Calculated properties

When the LiBa₂HgPSF₂(210) surface (P222₁, #17) is calculated with r²SCAN, the surface energy γ is 0.57 J m⁻².